Calculated properties

Compound & Space group & System & Functional & Remark & Result & experimental value \\
\hline
PtRuNi2Si4 & Pm & - & GGA-PBEsol & - & density of states N(E) averaged over approximately E$_F$ ± 0.2 eV 0.302 states/eV per atom & - \\
Bi1 In1 Ni4 & F$\bar{4}$3m, cubic & - & WC & - & density of states N(E) averaged over approximately E$_F$ ± 0.2 eV 0.667 states/eV per atom; largest local spin magnetic moment μ$_{spin}$ 0.000 μB & - \\
WTi3C4 & R-3m & +2% biaxial strain in the (0001) plane & GGA-PBE & - & density of states N(E) averaged over approximately E$_F$ ± 0.2 eV 0.286 states/eV per atom & - \\
O3 W1 Zn1 & R$\bar{3}$c, rhombohedral & - & LDA & - & density of states N(E) averaged over approximately E$_F$ ± 0.2 eV 0.442 states/eV per atom & - \\
Cr1 Mo3 N4 & P$\bar{3}$m1, trigonal & -0.8% uniaxial strain along [1-100] & GGA-PBEsol & - & density of states N(E) averaged over approximately E$_F$ ± 0.2 eV 0.564 states/eV per atom; E$_{strain}$ 0.956 meV per atom; uniaxial stress (tension positive) -4.162 GPa & - \\
Ir1 Si2 & Fm$\bar{3}$m, cubic & +2.4% uniaxial strain along [001], other dimensions held & AM05 & - & density of states N(E) averaged over approximately E$_F$ ± 0.2 eV 0.354 states/eV per atom; Fermi-surface average of v$_F$ 7.870 10⁵ m/s & - \\
A15 V3Pb & Pm-3n & - & r²SCAN & - & density of states N(E) averaged over approximately E$_F$ ± 0.2 eV 1.172 states/eV per atom & - \\
MnFeP2Se6 & - & sheet & GGA-PBEsol & doubtful: the run may have ended in a false, metastable or unconverged electronic or spin state & density of states N(E) averaged over approximately E$_F$ ± 0.2 eV 0.720 states/eV per atom; spin polarization near the Fermi level -6.88 % & - \\
Ga1 Ge2 Sb1 Te5 & P3m1, trigonal & - & optB88-vdW & - & density of states N(E) averaged over approximately E$_F$ ± 0.2 eV 0.323 states/eV per atom & - \\
S4 Sn1 V1 & Cmmm, orthorhombic & at 6 GPa & r²SCAN & - & density of states N(E) averaged over approximately E$_F$ ± 0.2 eV 0.237 states/eV per atom; spin polarization near the Fermi level 67.14 %; largest local spin magnetic moment μ$_{spin}$ 1.253 μB & - \\
I1 In3 O4 & P4/mmm, tetragonal & - & GGA-PBEsol & doubtful & density of states N(E) averaged over approximately E$_F$ ± 0.2 eV 0.029 states/eV per atom & - \\
As1 Fe2 Li2 P1 & P4mm, tetragonal & - & GGA-PBE & - & density of states N(E) averaged over approximately E$_F$ ± 0.2 eV 0.564 states/eV per atom & - \\
Co2 Fe1 Ni1 & Cmmm, orthorhombic & -1.5% biaxial strain in the (001) plane & GGA-PBE & - & density of states N(E) averaged over approximately E$_F$ ± 0.2 eV 0.965 states/eV per atom; Fermi-surface average of v$_F$ 2.815 10⁵ m/s; spin polarization near the Fermi level -68.39 %; largest local spin magnetic moment μ$_{spin}$ 2.552 μB; E$_{strain}$ 6.162 meV per atom; mean biaxial stress (tension positive) -5.472 GPa & - \\
Pb4 Pt1 Rh1 & I422, tetragonal & +6.75% shear strain between [001] and [110] & GGA-PBE & - & density of states N(E) averaged over approximately E$_F$ ± 0.2 eV 0.586 states/eV per atom; E$_{strain}$ 5.834 meV per atom; shear stress τ 1.208 GPa & - \\
Ni2 Pd1 Pt1 Si4 & Pm, monoclinic & +2.25% uniaxial strain along [010], other dimensions held & GGA-PBE & - & density of states N(E) averaged over approximately E$_F$ ± 0.2 eV 0.242 states/eV per atom & - \\
rock-salt HfN & Fm-3m & +2.4% biaxial strain in the (001) plane, other dimensions held & GGA-PBE & - & density of states N(E) averaged over approximately E$_F$ ± 0.2 eV 0.312 states/eV per atom; Fermi-surface average of v$_F$ 10.50 10⁵ m/s & - \\
MgSc2V2Cd & Cmmm & +1.6% biaxial strain in the (001) plane & WC & - & density of states N(E) averaged over approximately E$_F$ ± 0.2 eV 0.625 states/eV per atom & - \\
MnP-type PtSi & - & +3% uniaxial strain along [001] & LDA & - & density of states N(E) averaged over approximately E$_F$ ± 0.2 eV 0.252 states/eV per atom; E$_{strain}$ 8.278 meV per atom; uniaxial stress (tension positive) 5.832 GPa & - \\
B2 In1 P3 & Imm2, orthorhombic & - & GGA-PBEsol & - & density of states N(E) averaged over approximately E$_F$ ± 0.2 eV 0.061 states/eV per atom & - \\
CaSi2 & I4/mmm & - & r²SCAN & - & density of states N(E) averaged over approximately E$_F$ ± 0.2 eV 0.316 states/eV per atom; Fermi-surface average of v$_F$ 10.71 10⁵ m/s; ΔE relative to R$\bar{3}$m (form 1) 277.1 meV per atom & - \\
Fe2 Ni1 Pt3 & Pmm2, orthorhombic & - & GGA-PBE & - & density of states N(E) averaged over approximately E$_F$ ± 0.2 eV 0.834 states/eV per atom; spin polarization near the Fermi level -27.42 %; largest local spin magnetic moment μ$_{spin}$ 2.925 μB & - \\
S5 Ta2 & I4/mmm, tetragonal & - & revPBE & - & density of states N(E) averaged over approximately E$_F$ ± 0.2 eV 0.436 states/eV per atom & - \\
bcc Fe & - & - & revPBE & - & density of states N(E) averaged over approximately E$_F$ ± 0.2 eV 0.950 states/eV per atom; Fermi-surface average of v$_F$ 4.008 10⁵ m/s; spin polarization near the Fermi level 47.90 %; largest local spin magnetic moment μ$_{spin}$ 2.218 μB & ordered moment = 2.22 μB (bcc, for Fe, polarised neutron diffraction) \\
MoFe2B4 & Immm & +1.5% uniaxial strain along [001] & GGA-PBEsol & - & density of states N(E) averaged over approximately E$_F$ ± 0.2 eV 0.545 states/eV per atom; spin polarization near the Fermi level -63.46 %; largest local spin magnetic moment μ$_{spin}$ 0.747 μB; E$_{strain}$ 2.724 meV per atom; uniaxial stress (tension positive) 7.065 GPa & - \\
Fe4 La1 Si4 Ta1 & C2/m, monoclinic & - & r2SCAN+rVV10 & - & density of states N(E) averaged over approximately E$_F$ ± 0.2 eV 0.704 states/eV per atom & - \\
Mo2 Nb1 Ta1 W2 & Amm2, orthorhombic & +0.8% biaxial strain in the (100) plane & GGA-PBEsol & - & density of states N(E) averaged over approximately E$_F$ ± 0.2 eV 0.486 states/eV per atom; E$_{strain}$ 2.940 meV per atom; mean biaxial stress (tension positive) 3.821 GPa & - \\
La2RuAlO6 & I4/m & +1.5% biaxial strain in the (001) plane, other dimensions held & GGA-PBE & - & density of states N(E) averaged over approximately E$_F$ ± 0.2 eV 0.425 states/eV per atom; spin polarization near the Fermi level -91.58 %; largest local spin magnetic moment μ$_{spin}$ 0.763 μB & - \\
AlB2-type TiB$_2$ & P6/mmm, hexagonal & -2% biaxial strain in the (11-20) plane & GGA-PBEsol & - & density of states N(E) averaged over approximately E$_F$ ± 0.2 eV 0.115 states/eV per atom; E$_{strain}$ 14.68 meV per atom; mean biaxial stress (tension positive) -14.42 GPa & - \\
Bi1 Co1 & P6$_3$/mmc, hexagonal & - & LDA & - & density of states N(E) averaged over approximately E$_F$ ± 0.2 eV 0.769 states/eV per atom; Fermi-surface average of v$_F$ 4.608 10⁵ m/s & - \\
ScB3N4 & Pmm2 & on the lattice of AlB3N4 & LDA & - & density of states N(E) averaged over approximately E$_F$ ± 0.2 eV 0.241 states/eV per atom & - \\
L12 ScGa$_3$ & Pm$\bar{3}$m, cubic & - & GGA-PBE & - & density of states N(E) averaged over approximately E$_F$ ± 0.2 eV 0.465 states/eV per atom; Fermi-surface average of v$_F$ 5.940 10⁵ m/s; Drude plasma energy ħω_p averaged over directions 6.941 eV; ρ × λ (directional average) 8.805 10⁻¹⁶ Ω m² & - \\
In1 Li2 V1 & P6$_3$/mmc, hexagonal & at 2 GPa & GGA-PBE & - & density of states N(E) averaged over approximately E$_F$ ± 0.2 eV 0.742 states/eV per atom; spin polarization near the Fermi level 37.57 %; largest local spin magnetic moment μ$_{spin}$ 3.435 μB & - \\